Simulation summary

Sc2Ir4PtAlB2 (space group P4/mbm) | r2SCAN | ΔEf -0.96 eV/atom
Zr3Nb2Sn2Si (space group Cmcm) | r2SCAN | ΔEf -0.42 eV/atom
MnTaNb2S6 (space group P63/mcm) | r2SCAN+rVV10 | ΔEf -1.32 eV/atom
YGeRuO6 (space group P-31c) | r2SCAN | ΔEf -2.15 eV/atom
Y8CoPd7Sb8 (space group F-43m) | r2SCAN+rVV10 | ΔEf -1.16 eV/atom
Mn4Fe (space group I4/m) | r2SCAN | ΔEf 0.03 eV/atom
Ba2Zn4Mn2As2Te5 (space group I-4m2) | HSE06 | ΔEf -0.90 eV/atom
AgScMoO5 (space group Cmce) | r2SCAN | ΔEf -2.29 eV/atom
BiRuTaO7 (space group Imma) | r2SCAN+rVV10 | ΔEf -1.70 eV/atom
Sc3WN5 (space group Pnma) | r2SCAN | ΔEf -1.33 eV/atom
InGa2Ge3 (space group P3m1) | r2SCAN | ΔEf 0.04 eV/atom
zinc metaborate (space group R-3), spin-paired calculation | r2SCAN+U | ΔEf -2.35 eV/atom
Li2SnTe3 (space group Cmc21) | r2SCAN+rVV10 | ΔEf -0.66 eV/atom
Y2ZrGeSe6 (space group C2/m) | r2SCAN+rVV10 | ΔEf -1.54 eV/atom
GeRuTeO7 (space group C2) | r2SCAN+rVV10 | ΔEf -1.27 eV/atom
Ti2GeO3 (space group Pmc21) | r2SCAN+U | ΔEf -2.56 eV/atom
Ni2FeGaMo2O8 (space group Pmma) | r2SCAN+U | ΔEf -1.75 eV/atom
Mg2SiSe4 (space group I-4) | r2SCAN+rVV10 | ΔEf -1.01 eV/atom
MnAlBO5 (space group P21/c) | r2SCAN+U | ΔEf -2.58 eV/atom
TiTa2O7 (space group Pnna), spin-paired calculation | r2SCAN+rVV10 | ΔEf -3.17 eV/atom
Cu2RuO3 (space group P-1) | r2SCAN | ΔEf -0.81 eV/atom
Li4InO2 (space group P-3m1) | r2SCAN | ΔEf -1.63 eV/atom
PdHf2O5 (space group P-1), spin-paired calculation | r2SCAN | ΔEf -2.93 eV/atom
BiRhRuO6 (space group Pmn21) | r2SCAN+rVV10 | ΔEf -1.12 eV/atom